According to PBEsol, orthorhombic MoB4 in Immm, No. 71 ((001) biaxial strain, ε = +1%) has a density of states within about 0.2 eV of the Fermi energy of 0.086 states/eV per atom, a strain energy of 3.320 meV per atom and a mean in-plane stress σ∥ (positive = tensile) of 6.354 GPa.
According to PBEsol, beta-Zn2V2O7 in C2/m (-3.6% uniaxial strain along [100]) (remark: doubtful) has a hole effective mass mh* harmonically averaged over directions of 3.001 m_e.
At the PBEsol level, orthorhombic ZnMg3O4 in Cmmm, No. 65 (-3% biaxial strain in (001), no Poisson relaxation) shows an average nearest-neighbor distance ⟨dNN⟩ of 2.044 angstrom, a minimum first-shell distance around Mg of 2.027 angstrom and a maximum distance from Mg to its first-shell neighbors of 2.082 angstrom.
At the r2SCAN level, trigonal B6PN5 in P31m, No. 157 shows a formation enthalpy of -0.82 eV/atom.